Computed values

Pb2CuWO6 (space group C2/m, no. 12)
functional: PBEsol
average volume per atom: 12.6 Å^3/atom

W2Ru3Ni (space group Cm, no. 8)
functional: r2SCAN
average volume per atom: 14.0 Å^3/atom